Simulation summary

We ran DFT (PBEsol) on Ca2BiSb2 in Immm and found that its E_form is -0.74 eV per atom.
When BaCaNi in P2_1/m is calculated with r2SCAN+rVV10, the E_form is 0.00 eV per atom.
We ran MACE-MPA-0+D3(BJ) (machine-learned potential) on Ga5In2P7 in R3m and found that its E_form is -0.31 eV per atom.
We ran r2SCAN+rVV10 on BiCu2O6Y in R3 (remark: doubtful) and found that its E_form is -1.64 eV per atom.